{"compound": "amorphous Ge29S64Te7", "method": "r2SCAN+rVV10", "remark": "a learned potential made the glass", "average Born effective charge of Ge [e]": 2.49, "average Born effective charge of S [e]": -1.19, "average Born effective charge of Te [e]": 0.45}
{"compound": "amorphous Si82Mg18 oxide", "method": "r2SCAN+rVV10", "remark": "a learned potential made the glass", "average Born effective charge of Mg [e]": 1.99, "average Born effective charge of O [e]": -1.63, "average Born effective charge of Si [e]": 3.18}
{"compound": "amorphous Al₀.₄₃Ti₀.₃₆Hf₀.₂₁O₁.₇₈", "method": "r2SCAN+rVV10", "remark": "a learned potential made the glass", "average Born effective charge of Al [e]": 3.10, "average Born effective charge of Hf [e]": 5.03, "average Born effective charge of O [e]": -2.27, "average Born effective charge of Ti [e]": 4.70}
{"compound": "amorphous Sn₀.₆₇Al₀.₃₃O₁.₈₃", "method": "r2SCAN+rVV10", "remark": "a learned potential made the glass", "average Born effective charge of Al [e]": 2.99, "average Born effective charge of O [e]": -2.03, "average Born effective charge of Sn [e]": 4.08}
{"compound": "amorphous Ta₀.₅₂Ba₀.₁₉Ti₀.₁₇Nb₀.₁₂O₂.₁₃", "method": "r2SCAN+rVV10", "remark": "a learned potential made the glass", "average Born effective charge of Ba [e]": 2.92, "average Born effective charge of Nb [e]": 5.61, "average Born effective charge of O [e]": -2.39, "average Born effective charge of Ta [e]": 5.99, "average Born effective charge of Ti [e]": 4.97}
{"compound": "amorphous Ge₀.₅₅Ta₀.₄₅O₂.₂₃", "method": "r2SCAN+rVV10", "remark": "a learned potential made the glass", "average Born effective charge of Ge [e]": 3.81, "average Born effective charge of O [e]": -2.11, "average Born effective charge of Ta [e]": 5.78}
{"compound": "amorphous SiO₂–PbO (66.7 mol% SiO₂, 33.3 mol% PbO)", "method": "r2SCAN+rVV10", "remark": "a learned potential made the glass", "average Born effective charge of O [e]": -1.86, "average Born effective charge of Pb [e]": 2.70, "average Born effective charge of Si [e]": 3.33}
{"compound": "amorphous Ta₀.₆₉Ga₀.₂₆Bi₀.₀₅O₂.₁₉", "method": "r2SCAN+rVV10", "remark": "a learned potential made the glass", "average Born effective charge of Bi [e]": 4.43, "average Born effective charge of Ga [e]": 3.33, "average Born effective charge of O [e]": -2.37, "average Born effective charge of Ta [e]": 5.90}
{"compound": "amorphous Ge₀.₃₄Te₀.₁₅Se₀.₅₁", "method": "r2SCAN+rVV10", "remark": "a learned potential made the glass", "average Born effective charge of Ge [e]": 2.35, "average Born effective charge of Se [e]": -1.42, "average Born effective charge of Te [e]": -0.51}
{"compound": "amorphous La₀.₅₂Al₀.₄₈O₁.₅", "method": "r2SCAN+rVV10", "remark": "a learned potential made the glass", "average Born effective charge of Al [e]": 2.66, "average Born effective charge of La [e]": 3.98, "average Born effective charge of O [e]": -2.23}
{"compound": "amorphous silicon-carbon-nitrogen-hydrogen (36 at.% Si, 20 at.% C, 28 at.% N and 16 at.% H, density 2.019 g/cm³)", "method": "r2SCAN+rVV10", "remark": "a learned potential made the glass", "average Born effective charge of C [e]": -1.62, "average Born effective charge of H [e]": 0.03, "average Born effective charge of N [e]": -2.29, "average Born effective charge of Si [e]": 2.69}
{"compound": "amorphous Si₀.₅₇Y₀.₂₇Zr₀.₁₆O₁.₈₆", "method": "r2SCAN+rVV10", "remark": "a learned potential made the glass", "average Born effective charge of O [e]": -1.95, "average Born effective charge of Si [e]": 3.32, "average Born effective charge of Y [e]": 3.70, "average Born effective charge of Zr [e]": 4.67}
{"compound": "amorphous Sb₀.₄₄Se₀.₅₆", "method": "r2SCAN+rVV10", "remark": "a learned potential made the glass", "average Born effective charge of Sb [e]": 2.80, "average Born effective charge of Se [e]": -2.20}
{"compound": "amorphous Zr55Ti45 oxide", "method": "r2SCAN+rVV10", "remark": "a learned potential made the glass", "average Born effective charge of O [e]": -2.59, "average Born effective charge of Ti [e]": 4.98, "average Born effective charge of Zr [e]": 5.36}
{"compound": "amorphous In₀.₁₅Ge₀.₂₃Te₀.₆₂", "method": "r2SCAN+rVV10", "remark": "a learned potential made the glass", "average Born effective charge of Ge [e]": 2.16, "average Born effective charge of In [e]": 2.96, "average Born effective charge of Te [e]": -1.51}
{"compound": "amorphous Si₀.₇₅K₀.₂₅O₁.₆₃", "method": "r2SCAN+rVV10", "remark": "a learned potential made the glass; the cells have voids", "average Born effective charge of K [e]": 1.16, "average Born effective charge of O [e]": -1.58, "average Born effective charge of Si [e]": 3.04}
{"compound": "amorphous Sb₀.₂₈Te₀.₁Se₀.₆₂", "method": "r2SCAN+rVV10", "remark": "a learned potential made the glass", "average Born effective charge of Sb [e]": 3.12, "average Born effective charge of Se [e]": -1.61, "average Born effective charge of Te [e]": 1.20}
{"compound": "amorphous In₀.₃₉Sn₀.₃₈Ga₀.₂₃Ox", "method": "r2SCAN+rVV10", "remark": "a learned potential made the glass", "average Born effective charge of Ga [e]": 3.05, "average Born effective charge of In [e]": 3.33, "average Born effective charge of O [e]": -2.09, "average Born effective charge of Sn [e]": 4.02}
{"compound": "a-La₂O₃-MgO (molar ratio 60:40)", "method": "r2SCAN+rVV10", "remark": "a learned potential made the glass", "average Born effective charge of La [e]": 4.00, "average Born effective charge of Mg [e]": 1.94, "average Born effective charge of O [e]": -2.53}
{"compound": "amorphous Ge₀.₄₄Te₀.₂₁Se₀.₃₅", "method": "r2SCAN+rVV10", "remark": "a learned potential made the glass", "average Born effective charge of Ge [e]": 2.27, "average Born effective charge of Se [e]": -1.95, "average Born effective charge of Te [e]": -1.51}
{"compound": "amorphous Ag₀.₀₇Ge₀.₂₆Te₀.₂₂Se₀.₄₅", "method": "r2SCAN+rVV10", "remark": "a learned potential made the glass", "average Born effective charge of Ag [e]": 0.90, "average Born effective charge of Ge [e]": 2.37, "average Born effective charge of Se [e]": -1.49, "average Born effective charge of Te [e]": -0.06}
{"compound": "amorphous Zr₀.₈₁Ba₀.₁₉O₁.₈₁", "method": "r2SCAN+rVV10", "remark": "a learned potential made the glass", "average Born effective charge of Ba [e]": 2.86, "average Born effective charge of O [e]": -2.54, "average Born effective charge of Zr [e]": 5.00}
{"compound": "amorphous La₀.₅₃Zr₀.₄Ge₀.₀₇O₁.₇₃", "method": "r2SCAN+rVV10", "remark": "a learned potential made the glass", "average Born effective charge of Ge [e]": 3.47, "average Born effective charge of La [e]": 4.17, "average Born effective charge of O [e]": -2.55, "average Born effective charge of Zr [e]": 4.95}
{"compound": "amorphous Sn₀.₇₁Al₀.₂₉O₁.₈₆", "method": "r2SCAN+rVV10", "remark": "a learned potential made the glass", "average Born effective charge of Al [e]": 2.97, "average Born effective charge of O [e]": -2.02, "average Born effective charge of Sn [e]": 4.08}